Calculated properties

ZnF2(110), reaction ZnI* + F* + HI(g) → ZnI2* + HF(g) at a top Zn atom (originally bonded to 5 F), 1.65 nm² cell by HSE06-D3(BJ)//r2SCAN+rVV10 (remark: not checked against measurements; a state may be metastable) -> reaction energy of the ligand's uptake -0.33 eV
pristine amorphous HfO<sub>2</sub> surface, reaction Hf(CH3COO)2* + CH3COOH(g) → Hf(CH3COO)3* + H* (on O) at a top Hf atom (originally bonded to 5 O), 1.19 nm^2 surface supercell by HSE06-D3(BJ)//r2SCAN+rVV10 (remark: not checked against measurements; a state may be metastable; one patch of a glass that a learned potential made) -> reaction energy of the ligand's uptake -1.00 eV
surface-fluorinated monoclinic ZrO<sub>2</sub>(-111) (F coverage: 18.0 atoms/nm²), reaction Zr(hfac)2* + F* + Hhfac(g) → Zr(hfac)3* + HF(g) at a top Zr atom (originally bonded to already come out onto the surface, 6.4 Å from its site, and has 6 F), rebuilt surface geometry, in-plane cell area 1.33 nm² by r2SCAN+rVV10 (remark: not checked against measurements; crowded by its periodic images; the surface has many rebuilt forms, and lower ones may exist; the surface is metastable, as it has a lower form) -> reaction energy of the ligand's uptake -0.07 eV
(01-12) face of α-AlF<sub>3</sub> after addition of one AlF<sub>3</sub> formula unit, reaction Al* + F* + CH3SH(g) → Al(SCH3)* + HF(g) at the added Al atom (originally bonded to 5 F), 1.92 nm^2 surface supercell by r2SCAN+rVV10 (remark: not checked against measurements) -> reaction energy of the ligand's uptake 0.63 eV
ScF3(100) at its fivefold site, reaction ScBr2* + F* + HBr(g) → ScBr3* + HF(g) at a top Sc atom (originally bonded to 5 F), 1.62 nm² cell by RPBE//r2SCAN+rVV10 (remark: not checked against measurements; a state may be metastable) -> reaction energy of the ligand's uptake 1.12 eV
β-ZrF4(100), reaction Zr* + THF(g) → Zr(THF)* at a top Zr atom (originally bonded to 6 F), 1.54 nm² cell by HSE06-D3(BJ)//r2SCAN+rVV10 (remark: not checked against measurements) -> reaction energy of the ligand's uptake -1.50 eV
pristine amorphous Al<sub>2</sub>O<sub>3</sub> surface, reaction Al* + Hhfac(g) → Al(hfac)* + H* (on O) at a top Al atom (originally bonded to 3 O), 1.11 nm^2 surface supercell by r2SCAN+rVV10 (remark: not checked against measurements; one patch of a glass that a learned potential made) -> reaction energy of the ligand's uptake -3.15 eV
MgF<sub>2</sub>(110), reaction Mg* + F* + HBr(g) → MgBr* + HF(g) at a top Mg atom (originally bonded to 5 F), 1.58 nm^2 surface supercell by RPBE//r2SCAN+rVV10 (remark: not checked against measurements; a state may be metastable) -> reaction energy of the ligand's uptake 1.27 eV
GaF3(01-12) with one added GaF3 unit, reaction Ga* + F* + Sn(acac)2(g) → Ga(acac)* + SnF(acac)(g) at the added Ga atom (originally bonded to 6 F), 2.01 nm² cell by RPBE//r2SCAN+rVV10 (remark: not checked against measurements) -> reaction energy of the ligand's uptake -0.10 eV
bare wurtzite ZnO(10-10), reaction Zn* + H(Me2amd)(g) → Zn(Me2amd)* + H* (on O) (Me2amd = N,N'-dimethylacetamidinate) at a top Zn atom (originally bonded to 3 O), 1.34 nm² cell by HSE06-D3(BJ)//r2SCAN+rVV10 (remark: not checked against measurements) -> reaction energy of the ligand's uptake -2.35 eV
LiF(100), reaction Li* + F* + Zn(C2H5)2(g) → Li(C2H5)* + ZnF(C2H5)(g) at a top Li atom (originally bonded to 5 F), 1.18 nm^2 surface supercell by rev-vdW-DF2//r2SCAN+rVV10 (remark: not checked against measurements) -> reaction energy of the ligand's uptake 2.52 eV
YF<sub>3</sub>(010), reaction Y* + F* + CH4(g) → Y(CH3)* + HF(g) at a top Y atom (originally bonded to 8 F), 1.66 nm^2 surface supercell by rev-vdW-DF2//r2SCAN+rVV10 (remark: not checked against measurements) -> reaction energy of the ligand's uptake 2.87 eV
SrF<sub>2</sub>(111), reaction Sr* + F* + H2(g) → SrH* + HF(g) at a top Sr atom (originally bonded to 7 F), 1.29 nm^2 surface supercell by RPBE//r2SCAN+rVV10 (remark: not checked against measurements) -> reaction energy of the ligand's uptake 2.30 eV
δ-ZnCl2(100), reaction Zn(OCH3)* + Cl* + CH3OH(g) → Zn(OCH3)2* + HCl(g) at a top Zn atom (originally bonded to 4 Cl), 1.82 nm² cell by RPBE//r2SCAN+rVV10 (remark: not checked against measurements) -> reaction energy of the ligand's uptake 0.70 eV
MgCl<sub>2</sub>(10-14), reaction Mg(NMe3)* + NMe3(g) → Mg(NMe3)2* at a top Mg atom (originally bonded to 5 Cl), 1.56 nm^2 surface supercell by ωB97M-V//r2SCAN+rVV10 (remark: not checked against measurements; a state may be metastable) -> reaction energy of the ligand's uptake -0.30 eV
InF<sub>3</sub>(01-12), reaction InCl2* + F* + HCl(g) → InCl3* + HF(g) at a top In atom (originally bonded to 6 F), 1.17 nm^2 surface supercell by ωB97M-V//r2SCAN+rVV10 (remark: not checked against measurements; a state may be metastable) -> reaction energy of the ligand's uptake 0.05 eV
HfF<sub>4</sub>(100), reaction Hf(C2H5)3* + F* + Zn(C2H5)2(g) → Hf(C2H5)4* + ZnF(C2H5)(g) at a top Hf atom (originally bonded to 6 F), 1.52 nm^2 surface supercell by RPBE//r2SCAN+rVV10 (remark: not checked against measurements) -> reaction energy of the ligand's uptake 1.81 eV
β-Si<sub>3</sub>N<sub>4</sub>(0001) with F and NH coverages of 6.0 and 6.0 nm⁻², respectively, reaction Si* + F* + Al(CH3)3(g) → Si(CH3)* + AlF(CH3)2(g) at a top Si atom (originally bonded to 3 N and 1 F), 1.50 nm^2 surface supercell by HSE06-D3(BJ)//r2SCAN+rVV10 (remark: not checked against measurements) -> reaction energy of the ligand's uptake -0.45 eV
MnCl<sub>2</sub>(10-14), reaction Mn(CO)* + CO(g) → Mn(CO)2* at a top Mn atom (originally bonded to 5 Cl), 1.58 nm^2 surface supercell by ωB97M-V//r2SCAN+rVV10 (remark: not checked against measurements; a state may be metastable) -> reaction energy of the ligand's uptake 0.41 eV
pristine β-Ga<sub>2</sub>O<sub>3</sub>(010), reaction GaCl3(NH3)* + NH3(g) → GaCl3(NH3)2* at a top Ga atom (originally bonded to 3 O), 1.37 nm^2 surface supercell by RPBE//r2SCAN+rVV10 (remark: not checked against measurements; a state may be metastable; the surface is metastable, as it has a lower form) -> reaction energy of the ligand's uptake -0.37 eV
(100)-oriented MgO with a clean surface, reaction Mg* + Htfac(g) → Mg(tfac)* + H* (on O) (tfac = trifluoroacetylacetonate) at a top Mg atom (originally bonded to 5 O), 1.41 nm^2 surface supercell by rev-vdW-DF2//r2SCAN+rVV10 (remark: not checked against measurements) -> reaction energy of the ligand's uptake -1.35 eV
amorphous AlOF, reaction AlH2* + F* + H2(g) → AlH3* + HF(g) at a top Al atom (originally bonded to 4 F and 2 O), in a rebuilt form of the surface, 1.39 nm² cell by RPBE//r2SCAN+rVV10 (remark: not checked against measurements; a state may be metastable; one site of one small amorphous model) -> reaction energy of the ligand's uptake 2.85 eV
anatase TiO<sub>2</sub>(101) covered with 10.3 F per nm², reaction Ti(CH3)* + F* + CH4(g) → Ti(CH3)2* + HF(g) at a top Ti atom (originally bonded to 4 O and 2 F), 1.16 nm^2 surface supercell by rev-vdW-DF2//r2SCAN+rVV10 (remark: not checked against measurements; a state may be metastable) -> reaction energy of the ligand's uptake 2.50 eV
clean rutile SnO<sub>2</sub>(110) surface, reaction Sn(acac)3* + Hacac(g) → Sn(acac)4* + H* (on O) at a top Sn atom (originally bonded to 5 O), 1.29 nm^2 surface supercell by r2SCAN+rVV10 (remark: not checked against measurements; a state may be metastable; crowded by its periodic images; sensitive to the slab's thickness) -> reaction energy of the ligand's uptake -1.50 eV
SnF4(001), reaction Sn* + F* + SiCl4(g) → SnCl* + SiFCl3(g) at a top Sn atom (originally bonded to 6 F), 1.65 nm² cell by RPBE//r2SCAN+rVV10 (remark: not checked against measurements) -> reaction energy of the ligand's uptake -0.66 eV
NiCl<sub>2</sub>(10-14), reaction Ni(NMe2)* + Cl* + HNMe2(g) → Ni(NMe2)2* + HCl(g) at a top Ni atom (originally bonded to 5 Cl), 1.44 nm^2 surface supercell by rev-vdW-DF2//r2SCAN+rVV10 (remark: not checked against measurements; its electronic state is in doubt) -> reaction energy of the ligand's uptake 0.64 eV
fluorinated bixbyite Y2O3(111), with 3.1 F per nm², reaction Y* + F* + HCl(g) → YCl* + HF(g) at a top Y atom (originally bonded to 3 O and 3 F), 1.94 nm² cell by rev-vdW-DF2//r2SCAN+rVV10 (remark: not checked against measurements) -> reaction energy of the ligand's uptake 0.04 eV